DFT results

r2SCAN+rVV10 on r2SCAN geometries run on Ru (space group P63/mmc, No. 194), decohesion at a (0001) layer of rhodium atoms substituting for ruthenium, 3.95 Rh atoms/nm² (1 per 4 primitive surface cells), charge-neutral supercell, cleaved between atomic layers 2.13 Å apart (remark: not checked against measurements) finished: change in unrelaxed cleavage energy per Rh atom with respect to the pristine crystal = -0.42 eV, peak cohesive stress in unrelaxed cleavage, approximated by the stress at r2SCAN's peak-stress opening = 40.7 GPa, peak traction change Δσ_max/σ_max,0 relative to the pure crystal (estimated at the r²SCAN peak opening) = -3.2 %